First-principles data

formula & symmetry & case & functional & result & experimental value \\
\hline
4H-germanium & - & - & r2SCAN & lowest optical phonon at the zone centre (negative if imaginary) 50.97 cm⁻¹ & - \\
Ca2Cl3Br & No. 156 & - & PET-MAD-S 1.6+D3(BJ) (machine-learned potential) & lowest optical phonon at the zone centre (negative if imaginary) 28.31 cm⁻¹ & - \\
Al4TeSe2S & - & sheet, +4% uniaxial strain in its plane, at right angles to a shortest lattice vector, other dimensions held & PBEsol & lowest optical phonon at the zone centre (negative if imaginary) 55.65 cm⁻¹ & - \\
hexagonal gallium(II) sulfide & - & +3% biaxial strain in (0001), no Poisson relaxation & PET-MAD-S 1.6+D3(BJ) (machine-learned potential) & lowest optical phonon at the zone centre (negative if imaginary) 22.61 cm⁻¹ & - \\
Al2Co & No. 65 & - & LDA & lowest optical phonon at the zone centre (negative if imaginary) -109.9 cm⁻¹ & - \\
In3PSb2 & No. 119 & - & PET-MAD-S 1.6 (machine-learned potential) & lowest optical phonon at the zone centre (negative if imaginary) 42.77 cm⁻¹ & - \\
anatase (titanium dioxide) & - & input structure in space group C2/c & PBEsol & lowest optical phonon at the zone centre (negative if imaginary) 140.0 cm⁻¹; mean electronic relative permittivity 6.716; long-wavelength refractive index (mean over directions) 2.592; birefringence (extraordinary less ordinary index) -0.113 & electronic permittivity 6.25 (anatase, single crystal, from square of refractive index), refractive index 2.55 (anatase, in air), size of the birefringence 0.073 (anatase, at 589 nm) \\
TiNi (nitinol) & No. 123 & - & PBE & lowest optical phonon at the zone centre (negative if imaginary) 200.7 cm⁻¹ & - \\
graphite (carbon) & No. 194 & +1% biaxial strain in (0001), no Poisson relaxation & r2SCAN+rVV10 & lowest optical phonon at the zone centre (negative if imaginary) 46.98 cm⁻¹ & - \\
ZnFeCs6Cl10 & No. 121 & - & PET-OMat-S (machine-learned potential) & lowest optical phonon at the zone centre (negative if imaginary) 21.57 cm⁻¹ & - \\
alpha-iron disilicide & - & uniaxial strain ∥ [100]: -1.5% & PBE & lowest optical phonon at the zone centre (negative if imaginary) 223.3 cm⁻¹ & - \\
CuAl5 & P-3m1 & -4.5% uniaxial strain along [0001] & r2SCAN & lowest optical phonon at the zone centre (negative if imaginary) 36.80 cm⁻¹ & - \\
W4TaN5 & No. 187 & - & PET-OMat-S (machine-learned potential) & lowest optical phonon at the zone centre (negative if imaginary) 47.22 cm⁻¹ & - \\
AlGaP2 & No. 160 & (0001) in-plane biaxial strain of +1.2% & PBEsol & lowest optical phonon at the zone centre (negative if imaginary) 90.68 cm⁻¹ & - \\
MoW2TaS8 & No. 187 & - & GFN1-xTB (tight binding) & lowest optical phonon at the zone centre (negative if imaginary) 12.84 cm⁻¹ & - \\
Sn8Cu5Au3 & No. 6 & - & PET-OMat-S (machine-learned potential) & lowest optical phonon at the zone centre (negative if imaginary) 37.66 cm⁻¹ & - \\
NbSiCSn & Cm & - & PET-OMat-S (machine-learned potential) & lowest optical phonon at the zone centre (negative if imaginary) -77.80 cm⁻¹ & - \\
TiHfSiGe & No. 47 & - & PBEsol & lowest optical phonon at the zone centre (negative if imaginary) 48.09 cm⁻¹ & - \\
Ga2In2AsSb3 & No. 160 & - & MACE-MPA-0+D3(BJ) (machine-learned potential) & lowest optical phonon at the zone centre (negative if imaginary) 32.05 cm⁻¹ & - \\
HfSiCSn & No. 156 & - & SevenNet-l3i5 (machine-learned potential) & lowest optical phonon at the zone centre (negative if imaginary) 62.11 cm⁻¹ & - \\
rhombohedral GeSe & R3m & - & PET-OMat-S (machine-learned potential) & lowest optical phonon at the zone centre (negative if imaginary) 109.1 cm⁻¹ & - \\
Mg2Pb (magnesium plumbide) & No. 225 & uniaxial strain ∥ [001]: -3% & EAM (force field) & lowest optical phonon at the zone centre (negative if imaginary) 151.2 cm⁻¹ & - \\
wurtzite SiGe & P63mc & -3% uniaxial strain along [11-20] & PET-OMAD-S (machine-learned potential) & lowest optical phonon at the zone centre (negative if imaginary) 66.70 cm⁻¹ & - \\
RhLaSi3 & No. 107 & +1.2% [100]/[001] shear strain & PET-MAD-S 1.6 (machine-learned potential) & lowest optical phonon at the zone centre (negative if imaginary) 113.2 cm⁻¹ & - \\
ZnMgTe2 & No. 31 & - & SevenNet-0+D3(BJ) (machine-learned potential) & lowest optical phonon at the zone centre (negative if imaginary) 37.13 cm⁻¹ & - \\
AlGaNAs & No. 156 & (0001) in-plane biaxial strain of +2% & revPBE & lowest optical phonon at the zone centre (negative if imaginary) 81.31 cm⁻¹ & - \\
wurtzite BP & P63mc & +1% biaxial strain in the (0001) plane & PET-OMat-S (machine-learned potential) & lowest optical phonon at the zone centre (negative if imaginary) 219.3 cm⁻¹ & - \\
ScNi & No. 221 & (001) in-plane biaxial strain of +3% & r2SCAN & lowest optical phonon at the zone centre (negative if imaginary) 187.0 cm⁻¹ & - \\
AlNiCoNb & No. 99 & - & PET-OMat-S (machine-learned potential) & lowest optical phonon at the zone centre (negative if imaginary) 153.4 cm⁻¹ & - \\
Hg2Cd2S3Se & No. 156 & - & PET-OMat-S (machine-learned potential) & lowest optical phonon at the zone centre (negative if imaginary) 24.61 cm⁻¹ & - \\
Zr10Ge7 & No. 162 & - & PET-OMat-S (machine-learned potential) & lowest optical phonon at the zone centre (negative if imaginary) 85.33 cm⁻¹ & - \\
In2CaSi2 & No. 99 & - & PET-OMat-S (machine-learned potential) & lowest optical phonon at the zone centre (negative if imaginary) 76.11 cm⁻¹ & - \\